First-principles data

1. MoRh2Pt6 in P42/mnm: r2SCAN resistivity times mean free path along worst axis 10.3 ×10⁻¹⁶ Ω m²
2. LaCu₂GaGe in P4/nmm: r2SCAN resistivity times mean free path along worst axis 19.1 ×10⁻¹⁶ Ω m²
3. CaLaGa₃ in Cmcm: r2SCAN resistivity times mean free path along worst axis 76.1 ×10⁻¹⁶ Ω m²
4. Au(SeH)Se in C2/m: r2SCAN+rVV10 resistivity times mean free path along worst axis 923 ×10⁻¹⁶ Ω m²
5. LaNi₅In₇ in Imm2: r2SCAN resistivity times mean free path along worst axis 31.0 ×10⁻¹⁶ Ω m²
6. Ca₃Mg₂Pt₃In in Amm2: r2SCAN resistivity times mean free path along worst axis 20.6 ×10⁻¹⁶ Ω m²
7. Sr₂CaAg₃Sn₄ in P4̄m2: r2SCAN resistivity times mean free path along worst axis 155 ×10⁻¹⁶ Ω m²
8. Zr6RuSi2 in P-62m: r2SCAN resistivity times mean free path along worst axis 18.6 ×10⁻¹⁶ Ω m²
9. Sr2Sb in I4/mmm: r2SCAN+rVV10 resistivity times mean free path along worst axis 457 ×10⁻¹⁶ Ω m²
10. Tb5Ge3C in P63/mcm: r2SCAN resistivity times mean free path along worst axis 73.7 ×10⁻¹⁶ Ω m²
11. Sn₂AsSe in I4₁/amd: r2SCAN+rVV10 resistivity times mean free path along worst axis 37.9 ×10⁻¹⁶ Ω m²
12. Sc₂ZrIr₃ in P4/mmm: r2SCAN resistivity times mean free path along worst axis 25.8 ×10⁻¹⁶ Ω m²
13. TiV2Se6 in C2/m: r2SCAN+rVV10 resistivity times mean free path along worst axis 909 ×10⁻¹⁶ Ω m², spin polarisation of current -37 %
14. Y₂AuS in Cmcm: r2SCAN resistivity times mean free path along worst axis 59.8 ×10⁻¹⁶ Ω m²
15. Sc5Mg2RuIr2 in P4/mbm: r2SCAN resistivity times mean free path along worst axis 29.0 ×10⁻¹⁶ Ω m²
16. Mn2Fe3Ga3 in Pmmm: r2SCAN resistivity times mean free path along worst axis 15.9 ×10⁻¹⁶ Ω m², spin polarisation of current 66 %
17. CaBi(AsO₄)₂ in I4̄: r2SCAN resistivity times mean free path along worst axis 72.0 ×10⁻¹⁶ Ω m²
18. Zr₆RhS₂ in Pnnm: r2SCAN resistivity times mean free path along worst axis 67.1 ×10⁻¹⁶ Ω m²
19. BaPd5Al2 in Immm: r2SCAN resistivity times mean free path along worst axis 28.8 ×10⁻¹⁶ Ω m²
20. SmMgPd in P-62m: r2SCAN resistivity times mean free path along worst axis 22.0 ×10⁻¹⁶ Ω m²
21. LaY₂Mg₃Pt₃ in Amm2: r2SCAN resistivity times mean free path along worst axis 33.1 ×10⁻¹⁶ Ω m²
22. Fe₄Ni₃ in P6/mmm: r2SCAN resistivity times mean free path along worst axis 11.8 ×10⁻¹⁶ Ω m², spin polarisation of current 68 %
23. MgRh₄Zn₇ in P1̄: r2SCAN resistivity times mean free path along worst axis 22.2 ×10⁻¹⁶ Ω m²
24. Na₂TlCdF₈ in Pmmm: r2SCAN resistivity times mean free path along worst axis 94.0 ×10⁻¹⁶ Ω m², spin polarisation of current -100 %
25. Sc₂HfZnN in P4/mmm: r2SCAN resistivity times mean free path along worst axis 24.2 ×10⁻¹⁶ Ω m²
26. Y₅Al₂Sb₂ in Cmce: r2SCAN+rVV10 resistivity times mean free path along worst axis 104 ×10⁻¹⁶ Ω m², spin polarisation of current 52 %
27. PtAg₆Au₅ in Immm: r2SCAN resistivity times mean free path along worst axis 13.2 ×10⁻¹⁶ Ω m²
28. LiNb₂O₄ in Pnnm: r2SCAN resistivity times mean free path along worst axis 150 ×10⁻¹⁶ Ω m², spin polarisation of current -9 %
29. YTa₆Sn₆ in P6/mmm: r2SCAN resistivity times mean free path along worst axis 83.9 ×10⁻¹⁶ Ω m²
30. CrPd5Cu4 in P4/mmm: r2SCAN resistivity times mean free path along worst axis 22.4 ×10⁻¹⁶ Ω m²
31. Hf6CuAl2 in P-62m: r2SCAN resistivity times mean free path along worst axis 43.8 ×10⁻¹⁶ Ω m²
32. Sc₃RuPt₂ in P4/mmm: r2SCAN resistivity times mean free path along worst axis 24.4 ×10⁻¹⁶ Ω m²